We ran PBEsol on HSE06 geometries on Al-site La next to the O vacancy in corundum (Al$_2$O$_3$) (charge +1, spin 1/2, about C1 symmetry) and found that its net spin on all the Al atoms is 0.49 electrons, its net spin on all the La atoms is 0.22 electrons and its net spin on all the O atoms is 0.29 electrons.
When N-site Sb in w-AlN (charge +3, spin 3/2, about C3v symmetry) is calculated with HSE06 (remark: the ground state is unsure), the net spin on all the Al atoms is 0.49 electrons, the net spin on all the N atoms is 1.19 electrons and the net spin on all the Sb atoms is 1.32 electrons.